SrCd2As2 (P-3m1) by r2SCAN+rVV10 and r2SCAN → frequency of the strongest IR mode 163 1/cm, infrared intensity IIR of the strongest IR-active phonon 883 km/mol, total integrated IR intensity 1352 km/mol, highest polar LO phonon frequency 204 1/cm
GaAl4Sb5 (Imm2) by r2SCAN+rVV10 and r2SCAN → frequency of the strongest IR mode 317 1/cm, infrared intensity IIR of the strongest IR-active phonon 588 km/mol, total integrated IR intensity 1963 km/mol, highest polar LO phonon frequency 335 1/cm
ZnFeVO4 (C2/m) by r2SCAN+U and HSE06 → frequency of the strongest IR mode 412 1/cm, infrared intensity IIR of the strongest IR-active phonon 1016 km/mol, total integrated IR intensity 5401 km/mol, highest polar LO phonon frequency 677 1/cm
Sn3F8 (P2_1/c) by r2SCAN+rVV10 and r2SCAN → frequency of the strongest IR mode 360 1/cm, infrared intensity IIR of the strongest IR-active phonon 421 km/mol, total integrated IR intensity 3673 km/mol, highest polar LO phonon frequency 605 1/cm
K3GeSe3 (C2/m) by r2SCAN+rVV10 and r2SCAN → frequency of the strongest IR mode 271 1/cm, infrared intensity IIR of the strongest IR-active phonon 157 km/mol, total integrated IR intensity 884 km/mol, highest polar LO phonon frequency 298 1/cm
La2MoTe3O12 (Pnma) by r²SCAN → frequency of the strongest IR mode 681 1/cm, infrared intensity IIR of the strongest IR-active phonon 2436 km/mol, total integrated IR intensity 13191 km/mol, highest polar LO phonon frequency 921 1/cm
La(CO3)F (P-62m) by r²SCAN → frequency of the strongest IR mode 1466 1/cm, infrared intensity IIR of the strongest IR-active phonon 1923 km/mol, total integrated IR intensity 4486 km/mol, highest polar LO phonon frequency 1596 1/cm
half-Heusler NbRuSb (F-43m) by r²SCAN → frequency of the strongest IR mode 229 1/cm, infrared intensity IIR of the strongest IR-active phonon 2349 km/mol, total integrated IR intensity 2578 km/mol, highest polar LO phonon frequency 297 1/cm
CoCl2·2H2O (C2/m) by r2SCAN+U+rVV10 and HSE06 → frequency of the strongest IR mode 3579 1/cm, infrared intensity IIR of the strongest IR-active phonon 3233 km/mol, total integrated IR intensity 7106 km/mol, highest polar LO phonon frequency 3650 1/cm
SrV(AsO4)2 (C2/m) by r2SCAN+U and HSE06 → frequency of the strongest IR mode 752 1/cm, infrared intensity IIR of the strongest IR-active phonon 2384 km/mol, total integrated IR intensity 11537 km/mol, highest polar LO phonon frequency 947 1/cm
MgTiN2 (Pnma) by r²SCAN → frequency of the strongest IR mode 118 1/cm, infrared intensity IIR of the strongest IR-active phonon 2474 km/mol, total integrated IR intensity 7562 km/mol, highest polar LO phonon frequency 825 1/cm
Sc2Se2S (C2/m) by r²SCAN → frequency of the strongest IR mode 168 1/cm, infrared intensity IIR of the strongest IR-active phonon 749 km/mol, total integrated IR intensity 3475 km/mol, highest polar LO phonon frequency 357 1/cm
Bi2GeO5 (Cm) by r²SCAN → frequency of the strongest IR mode 386 1/cm, infrared intensity IIR of the strongest IR-active phonon 1180 km/mol, total integrated IR intensity 6690 km/mol, highest polar LO phonon frequency 782 1/cm
Rb4Nb2Si8O23 (P-1) by r²SCAN → frequency of the strongest IR mode 968 1/cm, infrared intensity IIR of the strongest IR-active phonon 6041 km/mol, total integrated IR intensity 31663 km/mol, highest polar LO phonon frequency 1204 1/cm
Lu2GeO5 (P2_1/c) by r²SCAN → frequency of the strongest IR mode 379 1/cm, infrared intensity IIR of the strongest IR-active phonon 817 km/mol, total integrated IR intensity 5382 km/mol, highest polar LO phonon frequency 858 1/cm
InRuO4 (P2_1/c) by r2SCAN and HSE06 → frequency of the strongest IR mode 439 1/cm, infrared intensity IIR of the strongest IR-active phonon 2260 km/mol, total integrated IR intensity 10958 km/mol, highest polar LO phonon frequency 779 1/cm